With LDA, we obtain for Ba2TiSnSe6 (Fm-3m) (remark: doubtful) a density of states within about 0.2 eV of the Fermi energy of 0.386 states/eV per atom.

Calculations on gamma-SrRh2As2 (+3.6% strain applied along the [001] axis) with AM05 yield a density of states within about 0.2 eV of the Fermi energy of 0.530 states/eV per atom, a strain energy per atom of 3.953 meV atom⁻¹ and a uniaxial normal stress (compression negative) of 1.927 GPa.